First-principles data

Q: What does r²SCAN+D4 give for the (100) surface of In4GaNAs4 (space group I-4) (18.2 Å film)?
A: The surface energy per unit area is 1.06 J m-2.

Q: What does HISS give for the (100) surface of ScMo5 (space group Cmmm) (11.1 Å film) (remark: doubtful: it includes the strain energy of another functional's geometry)?
A: The surface energy per unit area is 2.78 J m-2.

Task: estimate the r²SCAN result for the (001) surface of Sr5Ca2 (space group C2/c, #15) (d_slab = 10.6 Å) (remark: doubtful: it includes the strain energy of another functional's geometry).
Answer: surface energy per unit area 0.50 J m-2

Q: What does r²SCAN give for the (100) surface of YPdAuAg (space group I-4m2, #119) (d_slab = 8.3 Å)?
A: The surface energy per unit area is 1.17 J m-2.